Calculated properties

At the Stillinger-Weber (force field) level, ordered Cd₀.₄Hg₀.₄Zn₀.₂Te in I4̄m2 shows a G_VRH of 17.48 GPa, a modulus of elasticity (Hill average) of 46.37 GPa, a single-crystal elastic constant C11 of 72.18 GPa, a single-crystal elastic constant C12 of 27.48 GPa, a single-crystal elastic constant C13 of 34.80 GPa and a single-crystal elastic constant C33 of 61.86 GPa.